DFT results

Ge2C3 (R3m, No. 160); PBEsol; formation energy per atom 0.71 eV atom⁻¹